Calculated properties

At the SevenNet-l3i5 (machine-learned potential) level, MnFe5Ga4 (P4/mmm, no. 123) ([100]–[001] shear strain: +2.25%) shows an energy relative to the unstrained cell of 1.739 meV/atom and a shear stress of 2.000 GPa.
According to PET-OMAD-S (machine-learned potential), IrRh6In (P4/mmm) (+1.5% uniaxial strain along [001]) has an energy relative to the unstrained cell of 2.444 meV/atom and a uniaxial stress, positive in tension of 3.714 GPa.